Simulation summary

| formula | space group | case | method | remark | result |
|---|---|---|---|---|---|
| baddeleyite (zirconium dioxide) | - | arsenic-for-oxygen substitution (AsO), O site type: 4 × Zr at mean 2.21 Å, spin polarization 0 μB at q = +5 and 1 μB at q = +4, metastable minimum used for q = +5 | HSE06 hybrid DFT | it has rearranged away from the named sites; one charge is never the lowest (negative U); an unsure charge correction; such energies were too low in their lab check | classical (Franck-Condon) emission energy for radiative electron capture at charge +5 0.83 eV; vertical electron photoionization energy of the defect in charge state +4 5.12 eV |
| rutile titania | P4₂/mnm, no. 136 | iron-for-titanium substitution (FeTi), net magnetization 5 μB (q = -1), 4 μB (q = -2) | r2SCAN meta-GGA | depends on the cell's size; the host also self-traps holes; such energies were too low in their lab check | vertical emission energy for radiative hole capture at charge state -2 1.36 eV |
| cubic zinc(II) selenide | - | titanium-for-zinc substitution (TiZn), net magnetization 0 μB (q = +2), 1 μB (q = +1) | r2SCAN meta-GGA | such energies were too low in their lab check | classical (Franck-Condon) emission energy for radiative electron capture at charge +2 1.23 eV; vertical electron photoionization energy of the defect in charge state +1 1.86 eV; vertical hole photoionization energy of the defect in charge state +2 0.65 eV |
| beta-silicon nitride | - | titanium-hydrogen pair (Ti_Si–Hᵢ), net magnetization 0 μB (q = -1), 1 μB (q = -2) | r2SCAN meta-GGA | such energies were too low in their lab check | classical (Franck-Condon) emission energy for radiative electron capture at charge -1 0.12 eV; vertical electron photoionization energy of the defect in charge state -2 1.57 eV; vertical emission energy for radiative hole capture at charge state -2 3.42 eV; vertical hole photoionization energy of the defect in charge state -1 4.87 eV |
| HZO (HfZrO₄) | Pc, no. 7 | carbon-for-oxygen substitution (CO), O site, 2 Hf + 2 Zr neighbours at a mean 2.19 Å, net moment 1 μB at charge +5 and 0 μB at charge +4 | DD-r2SCAN | it has rearranged away from the named sites; one charge is never the lowest (negative U); an unsure charge correction; a lower structure may be missing; such values missed their lab check | classical (Franck-Condon) emission energy for radiative electron capture at charge +5 2.53 eV; vertical electron photoionization energy of the defect in charge state +4 5.77 eV |
| wurtzite gallium(III) nitride | P6₃mc, no. 186 | sulfur-vacancy pair (SN–VN), net magnetization 1 μB (q = +1), 0 μB (q = 0) | DD-r2SCAN | such values missed their lab check | classical (Franck-Condon) emission energy for radiative electron capture at charge +1 0.17 eV; vertical electron photoionization energy of the defect in charge state 0 1.64 eV; vertical emission energy for radiative hole capture at charge state 0 2.05 eV; vertical hole photoionization energy of the defect in charge state +1 3.52 eV |
| 3C-silicon carbide | - | boron-for-carbon substitution (BC), net magnetization 2 μB (q = +1), 1 μB (q = 0) | r2SCAN meta-GGA | one charge would lose its carrier to a band; such energies were too low in their lab check | classical (Franck-Condon) emission energy for radiative electron capture at charge +1 1.51 eV; vertical hole photoionization energy of the defect in charge state +1 0.22 eV |
| monoclinic HfO2 | P21/c | N on O's site next to a vacancy of O, on the O site with 4 Hf neighbours at a mean 2.20 Å and the O site with 3 Hf neighbours at a mean 2.08 Å, net spin 0 μB at charge +1 and 1 μB at charge 0 | HISS | the host also self-traps holes; such values missed their lab check | vertical emission energy for radiative hole capture at charge state 0 3.40 eV; vertical hole photoionization energy of the defect in charge state +1 5.91 eV |
| β-gallium(III) oxide | C2/m, no. 12 | sulfur-vacancy pair (SO–VO), at O sites with 3 Ga neighbors (average 1.91 Å) and 3 Ga neighbors (average 1.91 Å), spin moment 1 μB in the +1 charge state and 0 μB in the 0 charge state, with the 0 charge state in a metastable structure | HSE06 hybrid DFT | one charge is never the lowest (negative U); the host also self-traps holes; such energies were too low in their lab check | vertical emission energy for radiative hole capture at charge state 0 1.32 eV; vertical hole photoionization energy of the defect in charge state +1 4.17 eV |
| IGZO (InGaZnO₄) | P2/m, no. 10 | magnesium-nitrogen pair (MgZn–NO), with an ordered cation distribution, O site with local environment 2 Ga + 2 Zn, mean neighbour distance 2.03 Å, net spin moment 1 μB when the charge is +2 and 0 μB when it is +1, in a metastable geometry when it is +2 | r2SCAN meta-GGA | one charge is never the lowest (negative U); the pair isn't bound at some charges; such energies were too low in their lab check | classical (Franck-Condon) emission energy for radiative electron capture at charge +2 0.36 eV; vertical hole photoionization energy of the defect in charge state +2 1.43 eV |
| zinc-blende SiGe | F-43m | P on Si's site next to a vacancy of Si, an ordered alloy, net spin 1 μB at charge 0 and 2 μB at charge -1 | r2SCAN meta-GGA | the spin is unsure; the same atoms are lower as another defect; such energies were too low in their lab check | classical (Franck-Condon) emission energy for radiative electron capture at charge 0 0.38 eV; vertical electron photoionization energy of the defect in charge state -1 0.52 eV; vertical emission energy for radiative hole capture at charge state -1 0.26 eV; vertical hole photoionization energy of the defect in charge state 0 0.39 eV |
| bixbyite In2O3 | Ia-3 | Te on O's site, net spin 1 μB at charge +3 and 0 μB at charge +2, in a metastable form at charge +2 | HSE06 hybrid DFT | it has rearranged away from the named sites; one charge is never the lowest (negative U); the host also self-traps holes; such energies were too low in their lab check | vertical emission energy for radiative hole capture at charge state +2 0.61 eV |
| α-quartz SiO2 | P3221 | Hf on Si's site next to interstitial F, net spin 1 μB at charge 0 and 0 μB at charge -1, in a metastable form at charge -1 | HSE06 hybrid DFT | such energies were too low in their lab check | classical (Franck-Condon) emission energy for radiative electron capture at charge 0 3.81 eV; vertical electron photoionization energy of the defect in charge state -1 7.26 eV; vertical emission energy for radiative hole capture at charge state -1 0.57 eV; vertical hole photoionization energy of the defect in charge state 0 4.01 eV |
| diamond cubic silicon | Fd3̄m, no. 227 | bismuth-silicon pair (Bi_Si–Siᵢ), net magnetization 0 μB (q = +3), 1 μB (q = +2) | r2SCAN meta-GGA | one charge is never the lowest (negative U); the pair isn't bound at some charges; such energies were too low in their lab check | classical (Franck-Condon) emission energy for radiative electron capture at charge +3 0.59 eV; vertical hole photoionization energy of the defect in charge state +3 0.19 eV |
| diamond-cubic germanium | - | aluminum-gallium pair (AlGe–GaGe), net magnetization 1 μB (q = -1), 0 μB (q = -2) | HSE06 hybrid DFT | the pair isn't bound at some charges; such energies were too low in their lab check | classical (Franck-Condon) emission energy for radiative electron capture at charge -1 0.37 eV; vertical hole photoionization energy of the defect in charge state -1 0.42 eV |
| rhombohedral perovskite LAO | - | strontium-for-lanthanum substitution (SrLa), net magnetization 2 μB (q = +1), 1 μB (q = 0) | HISS | such values missed their lab check | classical (Franck-Condon) emission energy for radiative electron capture at charge +1 4.40 eV; vertical hole photoionization energy of the defect in charge state +1 1.76 eV |